{"compound": "Ta(C) Σ3 (111)/[1-10] symmetric tilt grain boundary, bcc Ta host with C at the boundary", "system": "on the Ta site under the strongest compression, 1 solute/0.76 nm²", "method": "r²SCAN", "remark": "this method missed its lab check; the solute relaxes over 1 Å off that site", "segregation energy relative to an interstitial site in bulk Ta (negative = favorable segregation) [eV]": 0.21}